Within PBEsol, Ag substituting for Al in CsCl-type RuAl (remark: not checked against measurements) is found to have a triply degenerate eigenvalue of the elastic dipole tensor (> 0 for dilatation of the crystal) of 5.4 eV.